DFT results

We ran MACE-MPA-0+D3(BJ) (machine-learned potential) on SiGeO4 (Pmn2_1, orthorhombic) and found that its formation energy is -2.4 eV per atom.

When TaW3S6Te2 (P3m1) is calculated with PBE+D3(BJ), the formation energy is -0.7 eV per atom.

When Cu2BiSb (P-6m2, hexagonal) is calculated with PET-OMAD-S (machine-learned potential), the formation energy is 0.0 eV per atom.

When NaLiNbS2 (P3m1, trigonal) is calculated with DFT (PBEsol) (remark: doubtful: it includes the strain energy of another functional's geometry), the formation energy is -0.9 eV per atom.

We ran DFT (LDA) on ZrSSe (P3m1, trigonal) and found that its formation energy is -1.5 eV per atom.

When PbSi5C6 (P31m, trigonal) is calculated with PET-OMAD-S+D3(BJ) (machine-learned potential), the formation energy is 0.0 eV per atom.

We ran DFT (PBEsol) on GeBiSbS4 (I-4m2, tetragonal) and found that its formation energy is -0.2 eV per atom.

When Ca6CP2Te (P4/mmm, tetragonal) is calculated with MACE-MPA-0 (machine-learned potential), the formation energy is -0.4 eV per atom.